| crystal | space group | method | result |
|---|---|---|---|
| Ta3Te2 | No. 139 | LDA | net moment 0.00 μB per atom |
| CaEu2Zn | No. 123 | r2SCAN+rVV10 | density 5.08 g/cm³; energy above competing phases 3 meV/atom; cohesive energy 2.32 eV/atom; states at Fermi level 1.05 per eV per atom |